First-principles data

Calculations on the O–H complex (Oᵢ–Hᵢ) in hafnium zirconium oxide HfZrO₄ in #7 (polar orthorhombic phase, Hf and Zr in alternate (001) planes, charge 0, spin 1/2, about C1 symmetry, nucleus: Zr with 7 O at 2.10 to 2.24 Å, 3.6 Å from the atom with the most spin) with HSE06 (remark: this charge is never the stable one; the isotropic part is numerically unsure by about 3 MHz; the isotropic part lacks core polarization) yield an isotropic ⁹¹Zr hyperfine coupling a of 7.04 MHz.
Calculations on La on Zr's site in monoclinic ZrO2 in P21/c (charge 0, spin 1/2, about C1 symmetry, nucleus: Zr with 7 O at 2.03 to 2.47 Å, 2.05 Å from the atom with the most spin) with HSE06 (remark: a lower, rearranged state exists; the isotropic part is numerically unsure by about 3 MHz; the isotropic part lacks core polarization) yield an isotropic ⁹¹Zr hyperfine coupling a of 14.1 MHz.